Calculated properties

the reaction cyclo[C(CH(CH3)2)CH2CH2CH(CH3)CH2CH2]* → cyclo[C(CH(CH3)2)CH2CH2CH(CH3)CH2CH]* + H* on Ru(10-11) by RPBE//rev-vdW-DF2 (remark: not checked against measurements) → ΔE of reaction with adsorbates at infinite separation -0.39 eV
elementary step SiIN(C(CH₃)(NCH₃))(CH₃)* → SiI* + Me-amd* on the silicon-terminated (111) surface of CoSi₂, Me-amd: N,N'-dimethylacetamidinate by RPBE//rev-vdW-DF2 (remark: not checked against measurements) → ΔE of reaction with adsorbates at infinite separation -0.03 eV
Al(CH₂CHCH₂)Cl₂(ads) → AlCl₂(ads) + CH₂CHCH₂(ads) on mixed-terminated (Al/Ni) NiAl(110) by rev-vdW-DF2 (remark: this method puts whole depositions too far uphill) → ΔE of reaction with adsorbates at infinite separation 0.15 eV
*CH₃CH → *CH₃C + *H on Al₃Ti(110) (Al-terminated) by r2SCAN+rVV10//rev-vdW-DF2 (remark: not checked against measurements) → ΔE of reaction with adsorbates at infinite separation 0.22 eV
the reaction Al(N(CH3)2)* + H* → Al* + HN(CH3)2* on Al/Sc-terminated Al3Sc(111) by optB88-vdW//rev-vdW-DF2 (remark: this method puts whole depositions too far uphill) → ΔE of reaction with adsorbates at infinite separation 0.10 eV
CoH(PF₃)₄(ads) → CoH(PF₃)₃(ads) + PF₃(ads) on mixed-terminated (Co/Si) CoSi(100) by RPBE//rev-vdW-DF2 (remark: this method puts whole depositions too far uphill) → ΔE of reaction with adsorbates at infinite separation -2.07 eV
the reaction SiH3CH2CHCH2* → SiH2CH2CHCH2* + H* on Si-terminated NiSi2(111) by optB88-vdW//rev-vdW-DF2 (remark: not checked against measurements) → ΔE of reaction with adsorbates at infinite separation -0.64 eV
H loss from CH₃NCH₂* to give CH₃NCH* and H* on the Si-terminated (210) facet of HfSi (axis convention b < c < a) by rev-vdW-DF2 (remark: not checked against measurements) → ΔE of reaction with adsorbates at infinite separation 0.09 eV
a-SiO₂ (4.1 OH/nm²), reaction O-H* + MoO2Br2 → O-MoO2Br* + HBr at a full inhibitor layer of bis(dimethylamino)dimethylsilane (bound by SiMe2(NMe2)2 + H* → SiC4H12N* + C2H7N; 2.1 per nm²), less one molecule per cell,, in-plane cell area 1.45 nm² by r2SCAN+rVV10 (remark: not checked against measurements; one patch of a glass that a learned potential made; the reference layer relaxed to a lower form; the slab has a lower form) → reaction energy before product desorption, relative to the separated reactants -0.24 eV, reaction energy to the fully separated products, referenced to the separated reactants -0.14 eV
hydroxylated m-ZrO₂(1̄11) with 4.5 bridging OH/nm², reaction BuPO3H2 → O2P(OH)Bu* + H* (by O-H scission; BuPO3H2 = butylphosphonic acid), in-plane cell area 1.33 nm² by optB88-vdW//r2SCAN+rVV10 (remark: not checked against measurements; the product is barely a minimum) → reaction energy before product desorption, relative to the separated reactants -2.44 eV
AlH(CH₃)₂Cl* → Al(CH₃)₂Cl* + H* on Al/Rh-terminated RhAl(110) by rev-vdW-DF2 (remark: this method puts whole depositions too far uphill; a bond is so stretched that an adsorbate may be little more than its pieces) → ΔE of reaction with adsorbates at infinite separation -0.01 eV
MoF₆* + Zn* → MoF₅* + ZnF* on Mo(110) by RPBE//rev-vdW-DF2 (remark: this method puts whole depositions too far uphill; an adsorbed state has a lower form, perhaps behind a barrier) → ΔE of reaction with adsorbates at infinite separation -1.37 eV
β-Si₃N₄(0001) with 6.0 OH/nm² and 6.0 NH/nm², reaction N-H* + Mo(NMe2)4 → N-Mo(NMe2)3* + HNMe2 (Mo(NMe2)4 = tetrakis(dimethylamido)molybdenum), in-plane cell area 1.50 nm² by HSE06-D3(BJ)//r2SCAN+rVV10 (remark: not checked against measurements; other bonds change too; the product isn't quite the equation's; the slab has a lower form) → reaction energy to the fully separated products, referenced to the separated reactants -0.17 eV
AlN(0001) with a mixed 3:1 NH₂:NH₃ termination, one group on every top Al atom, reaction N-H* + MoCp2H2 → N-MoH2(C5H5)* + CpH (MoCp2H2 = bis(cyclopentadienyl)dihydridomolybdenum), in-plane cell area 1.00 nm² by HSE06-D3(BJ)//r2SCAN+rVV10 (remark: not checked against measurements; other bonds change too; the gaseous product is hardly bound there; the polar slab has an unscreened field) → reaction energy before product desorption, relative to the separated reactants 1.73 eV
amorphous SiOCN with 11% H (modelled as Si40O40N18C10H14), reaction Si-N + HF → Si-F + H-N of one molecule with one Si-N bond, at one 1.73 Å bond picked for a low transition state, with the attacked Si bonded to 2 O, 1 N and 1 C, and the leaving N to 3 Si at angles of 107° and 135° to the bond by r2SCAN on r2SCAN+rVV10 geometries (remark: the same calculation in r2SCAN+rVV10 missed its lab check on reaction energies; the glass is a bond-switching model; the attacked bond doesn't fully break) → net reaction energy E_rxn (reference: molecule in vacuum and empty glass matrix, negative values favorable) -0.05 eV
a-Al₂O₃ (7.2 OH/nm²), reaction O-H* + MoO2Cl2 → O-MoO2Cl* + HCl at a full inhibitor layer of HCOOH (bound by HCOOH + OH* → CHO2* + H2O; 4.5 per nm²), less one molecule per cell,, in-plane cell area 1.11 nm² by HSE06-D3(BJ)//r2SCAN+rVV10 (remark: not checked against measurements; one patch of a glass that a learned potential made; the slab has a lower form) → reaction energy before product desorption, relative to the separated reactants -0.23 eV, reaction energy to the fully separated products, referenced to the separated reactants 0.30 eV
the reaction CHCHCHCHCCH* → CHCHCH* + CHCCH* on Si-terminated PtSi(011) (axes b < a < c) by RPBE//rev-vdW-DF2 (remark: not checked against measurements) → ΔE of reaction with adsorbates at infinite separation 0.12 eV
Ir(111), with a quarter layer of O in fcc hollows (2×2), reaction RuCp2 → C10H9Ru* + H* (dissociative adsorption), in-plane supercell area 1.02 nm² by r2SCAN+rVV10 (remark: not checked against measurements) → reaction energy with the separated reactants as the zero of energy, to the product -1.31 eV, energy change from the separated reactants to the product, at the best site located -1.40 eV
reaction Ti(N(CH3)2)4* → Ti(N(CH3)2)3* + N(CH3)2* on Si-terminated C54-TiSi2(111) precovered with 8.8 Si per nm², slab cell with a surface area of 1.82 nm² by optB88-vdW//rev-vdW-DF2 (remark: this method puts whole depositions too far uphill; the surface itself rearranges; the search may have missed a lower arrangement of the layer) → ΔE of reaction with adsorbates at infinite separation -0.51 eV
SiCl₂(CH₃)₂* → SiCl₂CH₃* + CH₃* on W(110) by r2SCAN+rVV10//rev-vdW-DF2 (remark: not checked against measurements) → ΔE of reaction with adsorbates at infinite separation -1.79 eV
*Al(CH₃)F₂ → *Al(CH₃)F + *F on RuAl(100) (Al-terminated) by RPBE//rev-vdW-DF2 (remark: this method puts whole depositions too far uphill) → ΔE of reaction with adsorbates at infinite separation 0.67 eV
surface step MoO(OH)Cl₂* + H* ⟶ MoOCl₂* + H₂O* on tetragonal MoSi₂(112) terminated by Si by optB88-vdW//rev-vdW-DF2 (remark: this method puts whole depositions too far uphill) → ΔE of reaction with adsorbates at infinite separation 0.95 eV
amorphous WO₃, OH coverage 4.1 nm⁻² (native WOx model), reaction MoO2Br2 → MoO2Br* + Br*, in-plane cell area 1.46 nm² by ωB97M-V//r2SCAN+rVV10 (remark: not checked against measurements; a structure isn't fully relaxed; one patch of a glass that a learned potential made) → reaction energy before product desorption, relative to the separated reactants -0.52 eV
hydrogen-passivated (2×1) reconstruction of the silicon (001) surface, outside the reaction site, reaction SiH2Cl* + H* → SiH2* + HCl(g) (elimination from an adsorbed fragment; the group's Cl leaves with the other site's H) at the two atoms of one dimer (Ge-SiH2Cl and Ge-H), in-plane supercell area 2.36 nm² by RPBE//r2SCAN+rVV10 (remark: not checked against measurements; the path's product lies well above the lowest) → reaction energy to the separated products 2.46 eV, reaction energy with products still adsorbed 2.47 eV, product desorption energy -0.01 eV